compound; case; theory; remark; result
gaseous ReH; name: rhenium monohydride; r2SCAN-D4//ωB97X-D3(BJ); not checked against measurements; "first vertical ionization energy 7.20 eV; adiabatic ionization energy (AIE) 7.20 eV; E(neutral) − E(anion) with both at the neutral equilibrium geometry 0.77 eV; adiabatic electron affinity EA_ad 0.85 eV"
gaseous TiOBr; name: bromooxotitanium; B2GP-PLYP-D3(BJ)//ωB97X-D3(BJ); not checked against measurements; "first vertical ionization energy 8.19 eV; adiabatic ionization energy (AIE) 7.73 eV; E(neutral) − E(anion) with both at the neutral equilibrium geometry 1.36 eV; adiabatic electron affinity EA_ad 1.49 eV; VDE (anion) 1.54 eV"
gaseous NbF5(CO); name: carbonylpentafluoroniobium; B2GP-PLYP-D3(BJ)//ωB97X-D3(BJ); "not checked against measurements; an electronic state is unsure"; first vertical ionization energy 14.71 eV
gaseous CoClBr2; name: dibromochlorocobalt; ωB97M-V//ωB97X-D3(BJ); not checked against measurements; "first vertical ionization energy 10.50 eV; adiabatic electron affinity EA_ad 4.65 eV"